Computed values

## sinoite (disilicon dinitride oxide), Co<sub>Si</sub>, charge +1, spin 3, about C1 symmetry, nucleus: Co with 1 O at 1.74 Å and 3 N at 1.80 to 1.91 Å, part of the defect and with the most spin
r2SCAN on HSE06 geometries results
remark: not checked against measurements
quadrupole coupling eQVzz/h of ⁵⁹Co: 69.1 MHz